Computed values

La8Ru3Pt2 (P-1, No. 2), Pt_{La}^× center (site 2 of 4), 26-atom cell, μi = μi(pure element)
functional: HSE
remark: doubtful: it includes the strain energy of another functional's geometry
E_form: 0.66 eV

Co11Cu3 (P-6m2, No. 187), Au_{Co} center (site 1 of 6), 9.09% Au substitution
functional: DFT-LDA
DOS near EF (about ±0.4 eV): 0.900 states/eV per atom
spin polarization near EF: -56.08 %
total magnetic moment per cell: 16.09 μ_B
maximum local spin moment: 1.698 μ_B

Ba3Sr4O7 (Immm, No. 71), P_{O} center (site 4 of 4), substituted fraction x = 1/14
functional: r2SCAN+D3(BJ)
substitution energy: 5.43 eV

MgPd5Ag4 (P4/mmm, No. 123), (1 0 1) surface plane, d_slab = 6.2 Å
functional: HSE
calculated E_gap: 0.00 eV